{"compound": "anatase TiO2", "space_group": "I41/amd", "system": "Co on Ti's site, net spin 2 μB at charge +1 and 1 μB at charge 0", "method": "r²SCAN", "remark": "the same atoms are lower as another defect; the host also self-traps holes; such barriers missed their lab check, and real ones can be far lower", "classical capture barrier from the configuration-coordinate curves (hole capture at charge 0) [eV]": 0.01, "Marcus capture barrier (hole capture at charge 0) [eV]": 0.02}